Calculated properties

r²SCAN+rVV10 gives a surface Ga atom (bonded to 4 N, and to Hf of the adsorbate; 1.2 Å below the adsorbate-free surface's top heavy atom) beside the adsorbed product of the step HfCl4 → HfCl3* + Cl* on clean (10-10)-oriented GaN surface (coverage 1.01 per nm²) (remark: the product may have lower forms) a shortest bond length Ga-N of 1.85 Å, a longest bond length Ga-N of 2.01 Å and a bond length Ga-Hf (to the adsorbate) of 2.67 Å.